DFT results

ordered Cd₀.₄Zn₀.₆S₀.₆Se₀.₄ (Imm2), neutral Se monovacancy (next to 4 Zn), 30-atom supercell
functional: HSE
theoretical largest spacing between adjacent energy levels near the Fermi level: 2.219 eV
theoretical E_LUMO − E_HOMO: 2.219 eV

ZrCoGe (P4/nmm)
functional: GGA-PBEsol
atomic volume: 15.2 Å³ per atom

AgBrCl (P2₁/m), ultrathin sheet, number of layers: 2
functional: HSE12s+SOC
electronic density of states near the Fermi level (within about 0.2 eV): 0.561 states/eV per atom

La₂CoGe₂ (C2/m)
functional: r²SCAN
lattice parameter a: 11.22 Å
length of lattice vector b: 4.201 Å
lattice parameter c: 11.12 Å